DFT results

[r2SCAN+rVV10] TcAlSi (space group #107): D_calc = 6.38 g/cm3, cohesion energy = 5.74 eV/atom
[DFT (r2SCAN)] Li4Sr3Ge2N6 (space group C2/m): D_calc = 4.46 g/cm3, energy above the lowest-energy combination of other phases = -14 meV atom⁻¹, cohesion energy = 3.94 eV/atom